r2SCAN predicts that NiAgF2 [R-3m, #166] has a volume of 15.5 A^3/atom. HSE06 predicts that TaNbCoSi2 [Imm2, #44] has a volume of 13.8 A^3/atom. r2SCAN gives Mg6Y6Rh2Ag2ZnAu [P-6, #174] a volume of 22.3 A^3/atom. SevenNet-0+D3(BJ) (machine-learned potential) gives NaP3O8 [C2/m] (remark: doubtful: it relaxed to a cell whose proportions differ from the given one's by over 8%) a volume of 10.7 A^3/atom. r2SCAN gives Ti3MoC3 [Cmcm] a volume of 11.3 A^3/atom. SevenNet-l3i5 (machine-learned potential) gives ordered Ni3In0.5Al0.25Ga0.25 [I4/mmm, #139] a volume of 12.2 A^3/atom. r2SCAN predicts that CaIrAu [Imma, #74] has a volume of 19.3 A^3/atom. r2SCAN predicts that Mn4Fe3CoAl4 [I4mm, #107] (remark: doubtful: the cell isn't fully relaxed) has a volume of 12.8 A^3/atom.